Simulation summary

Within MACE-MPA-0 (machine-learned potential), TaSi₂ (tantalum disilicide) (space group Fm-3m) is found to have an energy relative to the P6222 structure of 974.4 meV/atom.

TiO₂ (titanium dioxide) (space group Fd-3m) was studied in DFT (PBE) (remark: doubtful: it includes the strain energy of another functional's geometry), where its energy relative to the P6222 structure equals -10.94 meV/atom.